Relaxed structures from a DFT study of the reaction H2(g) → H* + H* (dissociative adsorption; H goes to the N rest atom and H to the In adatom) at an adatom and the nearest rest atom (bare In and bare N) on clean InN(000-1)-2×2 with In adatoms

They can include metastable forms and reference structures, such as a clean host or a free molecule. Learned potentials proposed many of the starting structures, and made any amorphous part.

A slab (H20In51N51), relaxed in r2SCAN+rVV10 with the first 45 atoms held:
122
Lattice="12.2549 0 0 -6.1275 10.6131 0 0 0 27.5" pbc="T T F"
H 3.659 0.852 6
H 9.687 2.743 6
H -1.092 3.481 6
H -2.468 4.389 6
H 3.56 6.281 6
H 5.036 7.019 6
H 3.659 7.927 6
H -2.567 9.818 6
H -1.092 10.556 6
N 4.085 0 6.337
N -2.042 3.538 6.337
N 4.085 7.075 6.337
H 10.213 0 6.707
H 1.021 1.769 6.707
H 7.149 1.769 6.707
H 4.085 3.538 6.707
H 1.021 5.307 6.707
H 7.149 5.307 6.707
H -2.043 7.075 6.707
H -5.106 8.844 6.707
H 1.021 8.844 6.707
In 4.085 0 8.457
In 10.213 0 8.457
In 1.021 1.769 8.457
In 7.149 1.769 8.457
In -2.042 3.538 8.457
In 4.085 3.538 8.457
In 1.021 5.307 8.457
In 7.149 5.307 8.457
In -2.043 7.075 8.457
In 4.085 7.075 8.457
In -5.106 8.844 8.457
In 1.021 8.844 8.457
N 2.042 0 9.145
N 8.17 0 9.145
N -1.021 1.769 9.145
N 5.106 1.769 9.145
N 2.042 3.538 9.145
N 8.17 3.538 9.145
N -1.021 5.307 9.145
N 5.106 5.307 9.145
N -4.085 7.075 9.145
N 2.042 7.075 9.145
N -1.021 8.844 9.145
N 5.106 8.844 9.145
In 8.175 0.009 11.298
In 5.104 1.765 11.292
In 11.22 1.771 11.313
In 2.047 3.546 11.298
In 8.179 3.527 11.313
In -1.024 5.303 11.292
In 5.092 5.309 11.312
In -4.08 7.084 11.298
In 2.052 7.065 11.312
In -1.035 8.847 11.313
In 5.104 8.84 11.292
In -4.076 10.602 11.313
N 1.02 1.766 11.946
N 7.148 5.304 11.946
N 1.02 8.842 11.946
N 4.092 0.013 12.029
N 7.133 1.769 12.02
N 4.094 3.524 12.019
N -2.035 3.55 12.029
N 1.005 5.307 12.019
N -2.034 7.062 12.02
N 4.092 7.088 12.029
N 7.133 8.845 12.02
N 4.093 10.599 12.02
In 1.021 1.768 14.084
In 7.149 5.306 14.084
In 1.021 8.844 14.084
In 4.107 0.037 14.194
In 7.105 1.769 14.187
In 4.107 3.5 14.184
In -2.021 3.575 14.194
In 0.977 5.306 14.184
In -2.021 7.037 14.186
In 4.107 7.113 14.194
In 7.105 8.844 14.186
In 4.106 10.575 14.186
N 2.04 0.001 14.771
N -1.018 1.767 14.771
N 2.041 3.535 14.766
N 8.168 3.539 14.771
N 5.109 5.305 14.771
N 2.04 7.077 14.771
N 8.169 7.073 14.77
N -1.019 8.843 14.771
N 2.041 10.611 14.77
N 5.106 1.77 15.104
N -1.02 5.307 15.105
N 5.106 8.844 15.105
In 1.979 0.107 16.909
In -0.896 1.767 16.91
In 1.98 3.43 16.904
In 8.105 3.646 16.91
In 5.233 5.304 16.909
In 8.106 6.966 16.909
In 1.977 7.184 16.909
In -0.895 8.842 16.91
In 1.979 10.503 16.91
In 5.106 1.767 17.401
In -1.023 5.305 17.401
In 5.106 8.844 17.401
N 1.022 1.77 17.689
N 7.148 5.307 17.692
N 1.022 8.844 17.692
N 10.136 0.131 17.763
N 7.3 1.768 17.761
N 10.136 3.405 17.761
N 4.008 3.668 17.761
N 1.173 5.305 17.761
N 4.009 6.943 17.764
N -2.119 7.206 17.761
N -4.955 8.844 17.763
N -2.119 10.481 17.761
In 9.19 1.769 18.908
In 3.061 5.302 18.903
In -3.063 8.844 18.908
H 1.356 2.393 20.08
H 1.476 2.622 20.786
